DFT results

1. hexagonal La<sub>2</sub>O<sub>3</sub> in #164, zinc at the lanthanum position (Zn<sub>La</sub>), charge +1, spin 1, about Cs symmetry, nucleus: La with 7 O at 2.34 to 2.79 Å, 2.79 Å from the atom with the most spin, mean of 2 alike: HSE06 (remark: a lower, rearranged state exists; the isotropic part lacks core polarization) ¹³⁹La Fermi contact hyperfine coupling -5.95 MHz, anisotropic HF constant b of ¹³⁹La (defined by A∥ = a + 2b) -0.54 MHz